{"compound": "Ta3N2", "space_group": "P-31m, trigonal", "method": "r²SCAN", "calculated density [g/cc]": 15.54, "cohesive energy [eV atom⁻¹]": 7.78, "N(EF) [per eV per atom]": 0.362}
{"compound": "TiNi (nitinol)", "space_group": "R3m, rhombohedral", "method": "r²SCAN", "calculated density [g/cc]": 6.57, "E_hull (compound itself excluded from the hull) [meV atom⁻¹]": 54, "cohesive energy [eV atom⁻¹]": 5.01, "N(EF) [per eV per atom]": 0.88, "experiment": "TiNi (phase not stated): density = 6.45 g/cm³ (near-equiatomic alloy)"}
{"compound": "Ni3Mo8N12", "space_group": "R-3, rhombohedral", "method": "r²SCAN", "calculated density [g/cc]": 8.11, "E_hull (compound itself excluded from the hull) [meV atom⁻¹]": 1, "cohesive energy [eV atom⁻¹]": 5.52, "N(EF) [per eV per atom]": 0.16}
{"compound": "AgGaSnO2", "space_group": "P2/m", "method": "r2SCAN+rVV10", "calculated density [g/cc]": 7.26, "E_hull (compound itself excluded from the hull) [meV atom⁻¹]": 98, "cohesive energy [eV atom⁻¹]": 4.34, "N(EF) [per eV per atom]": 0.12}
{"compound": "Y2BiO5", "space_group": "P-1", "method": "r2SCAN+rVV10", "calculated density [g/cc]": 6.78, "E_hull (compound itself excluded from the hull) [meV atom⁻¹]": 19, "cohesive energy [eV atom⁻¹]": 6.10}
{"compound": "MgCoSb2", "space_group": "P-3m1, trigonal", "method": "r2SCAN+rVV10", "calculated density [g/cc]": 6.67, "E_hull (compound itself excluded from the hull) [meV atom⁻¹]": 71, "cohesive energy [eV atom⁻¹]": 3.30, "N(EF) [per eV per atom]": 0.33}
{"compound": "ordered FeGa0.2Al0.8", "space_group": "P4/mmm, tetragonal", "method": "r²SCAN", "calculated density [g/cc]": 5.93, "E_hull (compound itself excluded from the hull) [meV atom⁻¹]": 2, "cohesive energy [eV atom⁻¹]": 4.28, "N(EF) [per eV per atom]": 0.21}
{"compound": "Cu3AsTe4", "space_group": "Cm, monoclinic", "method": "r2SCAN+rVV10", "calculated density [g/cc]": 6.56, "E_hull (compound itself excluded from the hull) [meV atom⁻¹]": 47, "cohesive energy [eV atom⁻¹]": 3.19, "N(EF) [per eV per atom]": 0.23}